Calculated properties

crystal; symmetry; case; theory; remark; result
Al2O3/As-terminated In0.5Ga0.5As(001); -; "As atom (bonded to 1 H at 1.52 Å, 1 Ga at 2.45 Å and 2 In at 2.60 to 2.61 Å; bonded to the added H; 9.4 Å into the In0.5Ga0.5As from the other interface) at As on Ga's site with added H (charge +1; 8.8 Å into the In0.5Ga0.5As from the interface) in a stack"; PBEsol ΔSCF on HSE06 geometries; "atoms' shifts narrowly missed their lab check; one small model of the interface; the alloy is an ordered stand-in"; "As 3d core-level shift relative to the mean binding energy inside defect-free In0.5Ga0.5As 0.04 eV; As 3d initial-state shift with respect to the average binding energy in the interior of the In0.5Ga0.5As without the defect -0.07 eV; core-hole screening term in the arsenic 3d photoemission shift from the mean line inside the In0.5Ga0.5As before the defect is introduced 0.11 eV"
CuAu-I ordered InGaAs2; P-4m2; Si on In's site next to Zn on Ga's site, In and Ga in alternate (001) planes (the real alloy is mostly random), charge 0, atom: As with 1 Si at 2.39 Å, 1 Ga at 2.52 Å, 1 Zn at 2.54 Å and 1 In at 2.65 Å, 2.4 Å from the defect; HSE06 ΔSCF on r²SCAN geometries; "such values missed their lab check; one k-point can split like atoms by about 0.3 eV"; As 3d core-level binding energy shift from the defect-free crystal 0.17 eV
rutile GeO2; P42/mnm; As on Ge's site next to Ga on Ge's site, charge 0, atom: As with 6 O at 1.80 to 1.87 Å, part of the defect; r²SCAN ΔSCF; such values missed their lab check; "As 3d BE shift referenced to the arsenic-on-germanium defect with charge +1 -0.45 eV; As 3d initial-state CLS vs. As_Ge (q = +1) -0.46 eV; final-state relaxation contribution to the As 3d BE shift (reference: As on the Ge sublattice at charge +1) 0.01 eV"